Calculated properties

DFT (PBEsol) gives Hf₂Zr₂C₃Bi₂ (space group P3̄m1, No. 164) a volume of 17.6 Å³/atom.